When the (110) surface plane of Cd2Mn3O8 (cadmium manganese oxide) (C2/m) (10.0 Å thick) is calculated with HSE06 (remark: not the ground state), the mean distance to the closest neighbouring atom is 1.882 Å, the slab thickness between the outermost nuclei is 8.933 Å and the shortest interatomic distance is 1.685 Å.